When CsZn2(BO3)F2 (R32) is calculated with Slack's formula on r2SCAN+rVV10's elastic constants, the phonon thermal conductivity at room temperature (Slack model) is 0.9 W/m-K.
When Hf3SiC2 (P63/mmc) is calculated with r2SCAN, the calculated E_gap is 0.00 eV.
When BaBiTeS2 (P21) is calculated with r2SCAN+rVV10, the cell volume per atom is 30.0 A^3/atom.
We ran r2SCAN+rVV10 on KNa3WO5 (C2/m) and found that its total magnetic moment per atom is 0.00 μB per atom.
We ran HSE06 on Ba4SbI5 (Cmmm) and found that its calculated minimum direct band gap is 1.59 eV.
When La3YN4 (P4/mmm) is calculated with HSE06, the calculated E_gap is 0.64 eV.
When spinel HgIn2S4 (start: r²SCAN) is calculated with G₀W₀@r2SCAN, the lowest direct bandgap relative to the fundamental bandgap (one-shot GW from r2SCAN) is 0.26 eV.
We ran r2SCAN on LiMn5Au3 (Amm2) and found that its total magnetic moment per atom is 0.00 μB per atom.
When K2Te3 (Cmc2_1) is calculated with HSE06, the calculated E_gap is 1.06 eV.
We ran G0W0 with spin-orbit coupling on La4O5Se2 (C2/m) and found that its calculated E_gap is 2.20 eV.
We ran r2SCAN on ordered Na2.5Li0.5Sb (Pmmn) and found that its formation enthalpy is -0.60 eV atom⁻¹.
We ran PBE on K2AgAsSe4 (Fddd) and found that its total magnetic moment per atom is 0.00 μB per atom.
When KCaBiI6 (P312) is calculated with vdW-DF-cx, the formation enthalpy is -1.06 eV atom⁻¹.
When Hf7Ti5Sb4As2 (P-4m2) is calculated with r2SCAN, the calculated E_gap is 0.00 eV.
We ran r2SCAN on Ti2TcAu (Fm-3m) and found that its formation enthalpy is -0.43 eV atom⁻¹.
When CsOH·2H2O (I4mm) is calculated with r2SCAN, the formation enthalpy is -1.21 eV atom⁻¹.